Computed values

When an O atom (bonded to 2 Ga; 2.77 Å from the defect) at an O vacancy holding one H (charge +1; as H on metal; the missing O was bonded to 3 Ga; nearest metals Ga at 1.9 Å, Ga at 2.0 Å, Ga at 2.4 Å, Ga at 2.8 Å and Ga at 3.6 Å) in Ga2O3 in the amorphous phase is calculated with DFT (r2SCAN) (remark: such values missed their lab check; a learned potential made the glass; the sign means little, as η is near 1), the ¹⁷O quadrupole coupling C_Q (eQV_zz/h) is 4.65 MHz and the EFG tensor asymmetry is 1.

We ran hybrid DFT (HSE06) on the C–S complex (C_i–S_C) in cubic C [Fd-3m] (charge +1, spin 1/2, about C1 symmetry, nucleus: S with 5 C at 1.65 to 1.78 Å, part of the defect, 2.79 Å from the atom with the most spin) (remark: the isotropic part lacks core polarization) and found that its ³³S hfcc a_iso is -1.58 MHz and its uniaxial hyperfine constant (A∥ − a)/2 of sulfur-33 is 0.79 MHz.